Computed values

| Formula | Case | Theory | Remark | Result |
|---|---|---|---|---|
| Ni_4 on fully CH₃-terminated Si(111) (one CH₃ on each top Si atom) | lowest-energy structure found, unreacted with the surface | PBEsol | the same calculation in r2SCAN+rVV10 missed its lab check; may include a change of the surface itself; an atom lies within the surface; the flat form isn't level | per-atom energy with the bulk metal as zero 0.60 eV; cohesive energy per atom of the adsorbed cluster, including its bonding to the surface, vs. free atoms (positive = bound) 4.86 eV; E_frag (2 + 2 atoms, fragments adsorbed) 2.41 eV |
| Ga-doped wurtzite Al₀.₇₅Sc₀.₂₅N with Ga on 8.33% of cation sites | stress-free, one Al₃₂Sc₁₂Ga₄N₄₈ SQS, homogeneous ferroelectric reversal along the path through the layered-hexagonal nonpolar reference | r2SCAN+rVV10 | not checked against measurements | ferroelectric switching barrier 139.5 meV per formula unit; energy difference between the reversed and initial states at fixed dopant positions 5.3 meV per formula unit |
| single Cu atom on free-standing graphene with a six-atom vacancy (one ring removed) whose 6 edge atoms are each terminated by one F | - | rev-vdW-DF2 on r2SCAN+rVV10 geometries | not checked against measurements; a trap on the path costs more to leave | Eb for penetration through the sheet, from the landing site 1.09 eV |
| reaction AlH2(iPr-amd)* → AlH2* + iPr-amd* on Al-terminated θ-CuAl2(001) | iPr-amd: N,N'-diisopropylacetamidinate | harmonic transition-state theory on RPBE//rev-vdW-DF2 | the barrier may be too low, as DFT didn't follow the whole path; DFT didn't follow the whole path; the reactant is unbound in this method, so this means little | decadic logarithm of the forward rate coefficient in s⁻¹ at 200 °C 8.0; decadic logarithm of the forward rate coefficient in s⁻¹ at 300 °C 9.1; decadic logarithm of the forward rate coefficient in s⁻¹ at 400 °C 9.9 |
| the gas-phase abstraction WOF4 + CH3 → WOF3 + CH3F | - | ωB97X-D3(BJ) | - | W–F interatomic distance for the bond that reacts in the first reactant 1.85 Å; Mayer bond order of the first reactant's reacting tungsten–fluorine bond 1.02; Hirshfeld charge of W in the first reactant 1.01 e |
| aqueous cleavage of the Si-N bond of Si(OPO(OH)2)(OH)2-NHSiH3 (a cluster model of nitride in phosphoric acid) by H3PO4 | extra explicit waters: 3, etchant: 1 M, mechanism: associative | ωB97M-V/C-PCM//B3LYP-D4 | this method missed its lab check; ωB97M-V's Si-N barriers are far below those from measured etch rates | effective activation Gibbs energy at 25 °C (maximum rise above the lowest preceding minimum, reactants included) 49.2 kJ mol⁻¹; log10 of the per-bond transition state theory rate in s⁻¹ at 25 °C in 1 M etchant 4.2 |
| Co_Ta in Ta(110) (site depth 2.2 Å) | - | BEEF-vdW on rescaled rev-vdW-DF2 geometries | the same calculation in rev-vdW-DF2 missed its lab check on pure metals; its moment differs between functionals, so its structure may too; reference state: a lower magnetic state may have been missed | segregation energy relative to the equivalent site 4.6 Å below the surface (negative if this site is favored) 0.29 eV |
| a free-standing (100) film of 4 cation layers cut from tetragonal (P42/nmc) HfO2 | indexed on a 3.6 × 3.6 × 5.2 Å cell, bare | r2SCAN+rVV10 | not checked against measurements; the film left that phase as it relaxed, and what it became depends on the search | average nearest-neighbour bond length in cation plane 1 counted inwards from the surface (mean of upper and lower faces) 2.100 Å; average nearest-neighbour bond length in cation plane 2 counted inwards from the surface (mean of upper and lower faces) 2.119 Å |